| Formula | Space group | Case | Functional | Remark | Result |
|---|---|---|---|---|---|
| Sc₂Sr₂BaO₆ | I4/mmm | neutral Sc_Sr, 33-atom supercell | r2SCAN | doubtful: the result may have an error that comes from the set-up or the analysis | average nearest-neighbor outward relaxation at the defect site -0.086 Å |
| YCa₂SrSe₄ | P2/m | neutral V_Sr, 32-atom supercell | r2SCAN | - | average nearest-neighbor outward relaxation at the defect site -0.011 Å; maximum host-atom displacement Δr_max 0.092 Å |
| AlGa₃P₂As₂ | Cmm2 | neutral Ga_As, 32-atom supercell | r2SCAN | - | average nearest-neighbor outward relaxation at the defect site 0.010 Å; maximum host-atom displacement Δr_max 0.128 Å |
| PdPt₂Cr | P4/mmm | neutral Pt_Cr, 32-atom supercell | PBEsol | - | average nearest-neighbor outward relaxation at the defect site 0.037 Å; maximum host-atom displacement Δr_max 0.040 Å |